SmCrO4 in I4122 was studied in r²SCAN+U, where its average spin moment per Cr atom including induced moments equals 1 μB.

Within r²SCAN+rVV10, K2ReBr4Cl2 in C2/m is found to have an average spin moment per Re atom including induced moments of 3 μB.

Within r²SCAN+rVV10, Cu2 Mn1 Se2 Sn1 Te2 in C2 is found to have an average spin moment per Mn atom including induced moments of 5 μB.

Within r²SCAN+U, Cu4 Eu1 P3 in P4/mmm is found to have an average spin moment per Eu atom including induced moments of 6.88 μB.